DFT results

## m-hafnium dioxide, C–W defect pair (CO–WHf)
r2SCAN results
remark: the host may rearrange around C_O–W_Hf(+7); C_O–W_Hf(+7) may not be converged; C_O–W_Hf(+5) has rearranged away from the named sites; C_O–W_Hf can rearrange into a lower defect
(5+/7+) CTL above the VBM: 0.70 eV

## spinel CdSc$_2$Se$_4$, Se self-interstitial (Se$_\text{i}$)
r2SCAN+rVV10 with HSE06 band edges results
(0/+) CTL above the VBM: 0.21 eV
(0/+) CTL below the CBM: 1.15 eV